Compound & Symmetry & Functional & N(E) within ~0.2 eV of EF [states/eV per atom] \\
\hline
TaZnNi & P63/mmc & SCAN+rVV10 & 0.506 \\
MoV5 & P-3m1, No. 164 & optB88-vdW & 1.500 \\